Zn₈AuCu₄ [I4/mmm, #139], 197Au Mössbauer resonance by r2SCAN -> electric quadrupole splitting at the gold nucleus -0.15 mm/s, electric field gradient Vzz at Au -1.38 ×10²¹ V/m², electric field gradient asymmetry η at the gold nucleus 0.00
Pd₂IrMg₈ [Immm, #71], 193Ir Mössbauer resonance by r2SCAN -> electric quadrupole splitting at the iridium nucleus -2.09 mm/s, electric field gradient Vzz at Ir -13.5 ×10²¹ V/m², electric field gradient asymmetry η at the iridium nucleus 0.10
Ga₂AuPdSr [I4̄m2, #119], 197Au Mössbauer resonance by r2SCAN -> electric quadrupole splitting at the gold nucleus 1.04 mm/s, electric field gradient Vzz at Au 9.81 ×10²¹ V/m², electric field gradient asymmetry η at the gold nucleus 0.00
Ga₄AuPt₃La₂ [P4̄m2, #115], 197Au Mössbauer resonance by r2SCAN -> electric quadrupole splitting at the gold nucleus 0.72 mm/s, electric field gradient Vzz at Au 6.82 ×10²¹ V/m², electric field gradient asymmetry η at the gold nucleus 0.00
ZrPdAu [I4mm], 197Au Mössbauer spectrum by r2SCAN -> electric quadrupole splitting at the gold nucleus -1.65 mm/s, electric field gradient Vzz at Au -15.6 ×10²¹ V/m², electric field gradient asymmetry η at the gold nucleus 0.00
IrCuTeO₆ [C2/c, #15], 193Ir Mössbauer resonance by r2SCAN -> electric quadrupole splitting at the iridium nucleus 2.35 mm/s, electric field gradient Vzz at Ir 15.1 ×10²¹ V/m², electric field gradient asymmetry η at the iridium nucleus 0.18
Y3IrSe2 [Fddd], 193Ir Mössbauer spectrum by r2SCAN -> electric quadrupole splitting at the iridium nucleus -0.77 mm/s, electric field gradient Vzz at Ir -5.01 ×10²¹ V/m², electric field gradient asymmetry η at the iridium nucleus 0.15
Au₂PtPdSr₈ [P2/m, #10], 197Au Mössbauer resonance by r2SCAN -> electric quadrupole splitting at the gold nucleus -0.36 mm/s, electric field gradient Vzz at Au -3.26 ×10²¹ V/m², electric field gradient asymmetry η at the gold nucleus 0.50
Ir₂RhY₃ [Cmmm, #65], 193Ir Mössbauer resonance by r2SCAN -> electric quadrupole splitting at the iridium nucleus 0.32 mm/s
Rb4AuOI [Cmcm], 197Au Mössbauer spectrum by r²SCAN+rVV10 -> electric quadrupole splitting at the gold nucleus -0.12 mm/s, electric field gradient Vzz at Au -1.05 ×10²¹ V/m², electric field gradient asymmetry η at the gold nucleus 0.87
IrRhO₄ [Cmmm, #65], 193Ir Mössbauer resonance by r2SCAN -> electric quadrupole splitting at the iridium nucleus -3.42 mm/s, electric field gradient Vzz at Ir -20.3 ×10²¹ V/m², electric field gradient asymmetry η at the iridium nucleus 0.75
IrLa₃Sr [Imma, #74], 193Ir Mössbauer resonance by r2SCAN -> electric quadrupole splitting at the iridium nucleus -2.74 mm/s, electric field gradient Vzz at Ir -17.7 ×10²¹ V/m², electric field gradient asymmetry η at the iridium nucleus 0.10
Al₆AuLa₂Si₄ [R3̄m, #166], 197Au Mössbauer resonance by r2SCAN -> electric quadrupole splitting at the gold nucleus 0.70 mm/s, electric field gradient Vzz at Au 6.62 ×10²¹ V/m², electric field gradient asymmetry η at the gold nucleus 0.00
Zn₃Au₂Ir [Cmmm, #65], 193Ir Mössbauer resonance by r2SCAN -> electric quadrupole splitting at the iridium nucleus 2.12 mm/s, electric field gradient Vzz at Ir 13.8 ×10²¹ V/m², electric field gradient asymmetry η at the iridium nucleus 0.10
Al₄PdIrNi₂ [R3̄m, #166], 193Ir Mössbauer resonance by r2SCAN -> electric quadrupole splitting at the iridium nucleus -0.26 mm/s, electric field gradient Vzz at Ir -1.69 ×10²¹ V/m², electric field gradient asymmetry η at the iridium nucleus 0.00
hexagonal close-packed iridium, 193Ir Mössbauer resonance by r2SCAN -> electric quadrupole splitting at the iridium nucleus 0.22 mm/s, electric field gradient Vzz at Ir 1.44 ×10²¹ V/m², electric field gradient asymmetry η at the iridium nucleus 0.00
Cu₅Ir [C2/m, #12], 193Ir Mössbauer resonance by r2SCAN -> electric quadrupole splitting at the iridium nucleus 0.78 mm/s, electric field gradient Vzz at Ir 4.96 ×10²¹ V/m², electric field gradient asymmetry η at the iridium nucleus 0.39
Au₂AgCa [Pmmn, #59], 197Au Mössbauer resonance by r2SCAN -> electric quadrupole splitting at the gold nucleus 0.47 mm/s, electric field gradient Vzz at Au 4.27 ×10²¹ V/m², electric field gradient asymmetry η at the gold nucleus 0.54
IrScCaO₆ [P3̄1c, #163], 193Ir Mössbauer resonance by r2SCAN -> electric quadrupole splitting at the iridium nucleus 1.36 mm/s, electric field gradient Vzz at Ir 8.83 ×10²¹ V/m², electric field gradient asymmetry η at the iridium nucleus 0.00
Ga₉Ir₂ [P2₁/c, #14], 193Ir Mössbauer resonance by r2SCAN -> electric quadrupole splitting at the iridium nucleus 0.75 mm/s, electric field gradient Vzz at Ir 4.42 ×10²¹ V/m², electric field gradient asymmetry η at the iridium nucleus 0.79
IrTiCrO₆ [P4₂nm, #102], 193Ir Mössbauer resonance by r2SCAN -> electric quadrupole splitting at the iridium nucleus 3.16 mm/s, electric field gradient Vzz at Ir 20.5 ×10²¹ V/m², electric field gradient asymmetry η at the iridium nucleus 0.12
Ca5Ag2Au2 [Cmce], 197Au Mössbauer spectrum by r2SCAN -> electric quadrupole splitting at the gold nucleus -1.27 mm/s, electric field gradient Vzz at Au -11.9 ×10²¹ V/m², electric field gradient asymmetry η at the gold nucleus 0.04
AuAlCr4S8 [F-43m], 197Au Mössbauer spectrum by r2SCAN -> electric quadrupole splitting at the gold nucleus 0.08 mm/s, electric field gradient Vzz at Au 0.71 ×10²¹ V/m², electric field gradient asymmetry η at the gold nucleus 0.00
Au₂PtHf [Pmmn, #59], 197Au Mössbauer resonance by r2SCAN -> electric quadrupole splitting at the gold nucleus -0.58 mm/s, electric field gradient Vzz at Au -5.37 ×10²¹ V/m², electric field gradient asymmetry η at the gold nucleus 0.27
IrAgO₃ [P1̄, #2], 193Ir Mössbauer resonance by r2SCAN -> electric quadrupole splitting at the iridium nucleus -0.81 mm/s, electric field gradient Vzz at Ir -5.23 ×10²¹ V/m², electric field gradient asymmetry η at the iridium nucleus 0.08
SnIr₂Ca₂ [Immm, #71], 193Ir Mössbauer resonance by r2SCAN -> electric quadrupole splitting at the iridium nucleus -3.19 mm/s, electric field gradient Vzz at Ir -20.7 ×10²¹ V/m², electric field gradient asymmetry η at the iridium nucleus 0.05
Ac3AuO6 [P2/m], 197Au Mössbauer spectrum by r2SCAN -> electric quadrupole splitting at the gold nucleus 1.89 mm/s, electric field gradient Vzz at Au 17.8 ×10²¹ V/m², electric field gradient asymmetry η at the gold nucleus 0.15
AuAg₂Te₂ [C2/m, #12], 197Au Mössbauer resonance by r²SCAN+rVV10 -> electric quadrupole splitting at the gold nucleus 2.12 mm/s, electric field gradient Vzz at Au 20.0 ×10²¹ V/m², electric field gradient asymmetry η at the gold nucleus 0.07
In₉Ir₄Y₁₁ [Cmmm, #65], 193Ir Mössbauer resonance by r2SCAN -> electric quadrupole splitting at the iridium nucleus 5.79 mm/s, electric field gradient Vzz at Ir 36.4 ×10²¹ V/m², electric field gradient asymmetry η at the iridium nucleus 0.44
Au₆Sr₂Ba [P6/mmm, #191], 197Au Mössbauer resonance by r2SCAN -> electric quadrupole splitting at the gold nucleus 2.88 mm/s, electric field gradient Vzz at Au 27.0 ×10²¹ V/m², electric field gradient asymmetry η at the gold nucleus 0.18
V6AuSn [Pm-3], 197Au Mössbauer spectrum by r2SCAN -> electric quadrupole splitting at the gold nucleus 0.50 mm/s, electric field gradient Vzz at Au 4.74 ×10²¹ V/m², electric field gradient asymmetry η at the gold nucleus 0.00
Ir2CoSi [Cmcm], 193Ir Mössbauer spectrum by r2SCAN -> electric quadrupole splitting at the iridium nucleus -0.58 mm/s, electric field gradient Vzz at Ir -3.74 ×10²¹ V/m², electric field gradient asymmetry η at the iridium nucleus 0.18